First-principles data

Q: What does HSE06-D3//r2SCAN+rVV10 give for AlCl3 adsorbed on bare rutile TiO2(110) (coverage 0.87 per nm², intact) (remark: not checked against measurements; depends on the slab's thickness; counts from the monomer, though the vapour can be largely dimers)?
A: The E_slab+ads − E_slab − E_ads,free is -2.83 eV.

Task: estimate the binary-encounter-Bethe (BEB) theory on Hartree-Fock orbitals with an ωB97M-V threshold result for gaseous NiMe (name: methylnickel) (remark: not checked against measurements; Hartree-Fock's electronic state may differ from DFT's).
Answer: total electron-impact ionization cross section at the peak 6.27 Å² and position of the maximum in the electron ionisation cross-section 72 eV

Task: estimate the LAK on r2SCAN geometries result for an O atom (bonded to 2 In and 1 Ga; 3.34 Å from the defect) at interstitial H (charge -1; as H on metal; nearest metals In at 1.8 Å, In at 2.5 Å, In at 2.9 Å, Zn at 3.3 Å and Zn at 3.5 Å) in amorphous In-Ga-Zn-O (In:Ga:Zn = 4:1:1) (remark: such values missed their lab check; a learned potential made the glass; usually not the lowest form at this charge; includes a lasting rearrangement of the glass; the sign means little, as η is near 1).
Answer: ¹⁷O QCC (C_Q) -2.57 MHz

Task: estimate the r2SCAN+rVV10 on rescaled r2SCAN geometries result for H in an interstitial position in Zr (zirconium) [P63/mmc] (another low site, H next to 6 Zr, 2.27 Å from the nearest ideal Zr site) (remark: not checked against measurements).
Answer: E − E_ref (no ZPE, ref. = most stable site in r2SCAN, with H adjacent to 4 Zr) 0.05 eV